Simulation summary

amorphous SiO2 with 4.1 Si-CH3 groups/nm², C atom (in a molecule with no bond to the surface; bonded to 3 H and O; one of 3 alike) of intact adsorbed SiPh(OMe)3, areal coverage of 0.69 per square nanometer
functional: r²SCAN ΔSCF on r²SCAN+rVV10 geometries
remark: not checked against measurements; one small patch, and a learned potential made the glass
initial-state part of the C 1s shift (relative to C bonded to 3 H and O in gaseous SiPh(OMe)3): -0.06 eV

pristine Ru(0001), C atom (in C14H18Ru; bonded to 3 C and Ru) of reacted Ru(EtCp)2 (rearranged), areal coverage of 0.99 per square nanometer
functional: r²SCAN ΔSCF on r²SCAN+rVV10 geometries
remark: not checked against measurements; other products may be lower
initial-state part of the C 1s shift (relative to C bonded to 3 C and Ru in gaseous Ru(EtCp)2, after adding the adsorbate-free surface's work function): 1.76 eV